MgSnS2 (#129), at a pressure of 6 GPa; DFT-LDA (remark: doubtful: the gap is so narrow that the bands may be inverted); orientationally averaged effective hole mass (harmonic average): 0.644 m0
CuAgIn5Sn (#99), at a pressure of 1.5 GPa; r2SCAN meta-GGA (remark: doubtful); DOS within ~0.2 eV of EF: 0.327 states/eV per atom
ordered Sn0.4375Ge0.125Si0.4375 (#156), at a pressure of 1 GPa; TPSS; DOS within ~0.4 eV of EF: 0.164 states/eV per atom
Nb2MoRu9 (#123), at a pressure of 4 GPa; DFT (PBEsol); DOS within ~0.4 eV of EF: 1.021 states/eV per atom